O interstitial near the Si(110) interface with SiO2, 5.7 Å into the amorphous SiO2 from interface 2, bonded to 1 H + 1 O at charge 0, bonded to 1 H + 1 Si at charge -2 by r2SCAN (remark: one site in one model; the defect moves or rebonds away from this site; not converged with the cell's size; the same calculation in HSE06 missed its lab check) -> Hubbard U of the defect level, U_eff, with q = -1 as the middle charge state -0.80 eV
near-interface V_Al, SiO2 on the polar faces of Al0.25Ga0.75N, 3.1 Å into the Al0.25Ga0.75N from interface 1, the metal face, (0001), of Al0.25Ga0.75N against SiO2, at a site bonded to 4 N by TASK (remark: one site in one model; a broken-symmetry spin state; the same calculation in HSE06 missed its lab check) -> Hubbard U of the defect level, U_eff, with q = 0 as the middle charge state 0.25 eV
H_i near the interface of Al0.5Ga0.5N grown pseudomorphically on GaN(0001), 6.3 Å into the Al0.5Ga0.5N from interface 1, the Ga face, (0001), of GaN against Al0.5Ga0.5N, bonded to 1 Ga + 1 N at charge +1, bonded to 1 Al + 2 Ga at charge -1 by HISS (remark: one site in one model; the H stays a proton, with its electrons on the stack's own atoms; its depth differs with its charge; the same calculation in HSE06 missed its lab check) -> Hubbard U of the defect level, U_eff, with q = 0 as the middle charge state -1.77 eV
interstitial H close to the interface of Al2O3 on the In-terminated (001) surface of InP, 1.7 Å into the InP from interface 2, the lower cation-terminated (001) face of InP against Al2O3, bonded to 1 P at charge +1, bonded to 1 P at charge -1 by TASK (remark: one site in one model; its depth differs with its charge; the same calculation in HSE06 missed its lab check) -> Hubbard U of the defect level, U_eff, with q = 0 as the middle charge state -0.13 eV
O vacancy near the interface of amorphous HfO2 on monolayer WS2, 3.0 Å into the amorphous HfO2 from interface 2, at a site bonded to 4 Hf by r2SCAN+rVV10 (remark: one site in one model; a nearby site is lower; a lower state of another sort isn't counted; a lower structure may be missing; the same calculation in HSE06 missed its lab check) -> Hubbard U of the defect level, U_eff, with q = +1 as the middle charge state 0.25 eV
N-on-O substitutional defect near the amorphous SiO2/amorphous InGaZnO4 heterointerface, 0.8 Å into the amorphous InGaZnO4 from interface 1, at a site bonded to 1 Ga + 1 In + 1 Si by HISS (remark: one site in one model; includes a wider rearrangement of the stack; not converged with the cell's size; the same calculation in HSE06 missed its lab check) -> Hubbard U of the defect level, U_eff, with q = +2 as the middle charge state -0.37 eV, Hubbard U of the defect level, U_eff, with q = +1 as the middle charge state -0.48 eV
near-interfacial O_i defect in an a-ZrO2/a-Al2O3 stack, 4.3 Å into the amorphous ZrO2 from interface 1, bonded to 1 O + 2 Zr at charge +2, bonded to 3 Zr at charge -2 by r2SCAN (remark: one site in one model; includes a wider rearrangement of the stack; the defect moves or rebonds away from this site; its depth differs with its charge; the same calculation in HSE06 missed its lab check) -> Hubbard U of the defect level, U_eff, with q = +1 as the middle charge state -0.07 eV
single O2 molecule in an interstitial position in amorphous 2:1 Ga-Zn oxide, at a site beside a void where it rests at charge 0 as a triplet O2 molecule, with O bonded to no metal, and O bonded to no metal by HISS (remark: a learned potential made the glass; not checked against measurements, and a related check on crystals missed; one site in one model) -> effective correlation energy U -0.18 eV
an O vacancy near the interface of amorphous Al2O3 on SnO(001), 2.6 Å into the amorphous Al2O3 from interface 2, at a site bonded to 3 Al by HSE06+D3(BJ) (remark: one site in one model; a lower structure may be missing; this method missed its lab check) -> Hubbard U of the defect level, U_eff, with q = +1 as the middle charge state -0.73 eV
near-interfacial O_i defect in an a-HfO2/a-Al2O3 stack, 5.8 Å into the amorphous HfO2 from interface 1, bonded to 3 Hf + 1 O at charge +2, bonded to 4 Hf at charge -2 by HSE06 (remark: one site in one model; includes a wider rearrangement of the stack; the defect moves or rebonds away from this site; not converged with the cell's size; its depth differs with its charge; this method missed its lab check) -> Hubbard U of the defect level, U_eff, with q = 0 as the middle charge state 0.88 eV, Hubbard U of the defect level, U_eff, with q = -1 as the middle charge state -0.83 eV
V_O near the a-La2O3/a-SiO2 interface, 3.3 Å into the amorphous SiO2 from interface 1, at a site bonded to 2 Si by TASK (remark: one site in one model; the same calculation in HSE06 missed its lab check) -> Hubbard U of the defect level, U_eff, with q = +1 as the middle charge state -0.71 eV, Hubbard U of the defect level, U_eff, with q = 0 as the middle charge state 3.86 eV
interstitial C near the interface of Al2O3 on 4H-SiC(0001), 3.1 Å into the amorphous Al2O3 from interface 1, the Si face, (0001), of 4H-SiC against Al2O3, bonded to 1 Al + 2 O at charge +2, bonded to 4 Al at charge -4 by HISS (remark: one site in one model; includes a wider rearrangement of the stack; the defect moves or rebonds away from this site; not converged with the cell's size; its depth differs with its charge; the same calculation in HSE06 missed its lab check) -> Hubbard U of the defect level, U_eff, with q = -3 as the middle charge state 1.05 eV